ordinary-density a-SiO2 constructed with a bond-switching algorithm, one HCl molecule; transition-state theory on r2SCAN on r2SCAN+rVV10 geometries (remark: not checked against measurements; the glass is a bond-switching model; uncertain by an order of magnitude or more; a real film may be far more permeable; in some cells the gas only turns or shifts at the saddle, or the top is approximate, as no saddle converged); log10 permeability in mol/(m s Pa) at 200 °C (dilute-gas limit, median of 5 cells) -30.0; log10 permeability in mol/(m s Pa) at 400 °C (dilute-gas limit, median of 5 cells) -25.7; log10 permeability in mol/(m s Pa) at 900 °C (dilute-gas limit, median of 5 cells) -21.2
amorphous-phase As2Se3, one Ar atom; transition-state theory on rev-vdW-DF2 on r2SCAN+rVV10 geometries (remark: not checked against measurements; a learned potential made the glass; uncertain by an order of magnitude or more; a real film may be far more permeable; in some cells one of the path's saddles is unconfirmed, so the barrier may be too low, or a lower path may be missing, or the top is approximate, as no saddle converged); log10 permeability in mol/(m s Pa) at 25 °C (dilute-gas limit, median of 5 cells) -30.1; log10 permeability in mol/(m s Pa) at 200 °C (dilute-gas limit, median of 5 cells) -24.1; log10 permeability in mol/(m s Pa) at 400 °C (dilute-gas limit, median of 5 cells) -21.1
amorphous-phase GeS2, one HF molecule, at one cell's bottleneck, in a ring of 8 Ge and 8 S atoms, centred 2.41 Å from the nearest atom of the undisturbed glass, closest contact H to S 1.97 Å; transition-state theory on r2SCAN+rVV10 (remark: not checked against measurements; a learned potential made the glass; uncertain by an order of magnitude or more; a real film may be far more permeable); log10 of that cell's dilute-gas permeability in mol/(m s Pa) at 200 °C -14.9; log10 of that cell's dilute-gas permeability in mol/(m s Pa) at 400 °C -14.9